Q: What does PW6B95-D3(BJ)//ωB97X-D3(BJ) give for the gas-phase protolysis Ti(CH3)Cl3 + (CH3)3CNH2 → Ti((CH3)3CNH)(CH3)Cl2 + HCl (remark: the same calculation in ωB97M-V missed its lab check on transition metals' reaction enthalpies)?
A: The enthalpy change from reactants to products at 298 K is 56.1 kJ/mol.

Q: What does PW6B95-D3(BJ)//ωB97X-D3(BJ) give for the gas-phase ligand exchange Ru(C2H5)Cp(CO)2 + SiH2I2 → RuCpI(CO)2 + SiH2ICH2CH3 (remark: not checked against measurements)?
A: The enthalpy change from reactants to products at 298 K is -73.8 kJ/mol.

Q: What does CCSD(T)//ωB97X-D3(BJ) give for YCl3 + SiH2Cl2 → Y(SiHCl2)Cl2 + HCl (silylation, gas phase) (remark: not checked against measurements; a species has a lower isomer; an atom bridges the metal and another atom in the product)?
A: The enthalpy change from reactants to products at 298 K is 154.6 kJ/mol.

Q: What does ωB97M-V//ωB97X-D3(BJ) give for the gas-phase proton-transfer reaction GeCl4 + CH3CH(CH3)OH → GeCl3OCH(CH3)2 + HCl?
A: The enthalpy change from reactants to products at 298 K is 12.5 kJ/mol, the ΔG_rxn (100 °C, 1 bar) is 19.9 kJ/mol, the ΔG_rxn (200 °C, 1 bar) is 22.6 kJ/mol, the ΔG_rxn (300 °C, 1 bar) is 25.5 kJ/mol and the ΔG_rxn (400 °C, 1 bar) is 28.3 kJ/mol.

Q: What does PBE0-D3(BJ)//ωB97X-D3(BJ) give for the gas-phase ligand exchange Ti(N(CH3)2)2Cl2 + Al(CH3)3 → Ti(N(CH3)2)2(CH3)Cl + Al(CH3)2Cl (remark: not checked against measurements)?
A: The enthalpy change from reactants to products at 298 K is 23.5 kJ/mol.

Q: What does PW6B95-D3(BJ)//ωB97X-D3(BJ) give for the gas-phase oxidative addition Mo(EtCp)2 + HI → MoH(EtCp)2I (remark: the same calculation in ωB97M-V missed its lab check on transition metals' reaction enthalpies)?
A: The enthalpy change from reactants to products at 298 K is -203.2 kJ/mol.

Q: What does r²SCAN-D4//ωB97X-D3(BJ) give for the gas-phase abstraction reaction between Rh(Me-amd)(CO)2 and NH2 producing Rh(CH3NC(CH3)NCH2)(CO)2 plus NH3 (Me-amd: N,N'-dimethylacetamidinate) (remark: the same calculation in ωB97M-V missed its lab check on transition metals' reaction enthalpies)?
A: The enthalpy change from reactants to products at 298 K is -91.1 kJ/mol.

Q: What does ωB97M-V//ωB97X-D3(BJ) give for the oxidative addition reaction MoI4 + CH3OH → MoH(CH3O)I4 in the gas phase (remark: this method missed its lab check on transition metals' reaction enthalpies)?
A: The enthalpy change from reactants to products at 298 K is 87.9 kJ/mol, the ΔG_rxn (100 °C, 1 bar) is 145.3 kJ/mol, the ΔG_rxn (200 °C, 1 bar) is 161.1 kJ/mol, the ΔG_rxn (300 °C, 1 bar) is 176.7 kJ/mol and the ΔG_rxn (400 °C, 1 bar) is 192.2 kJ/mol.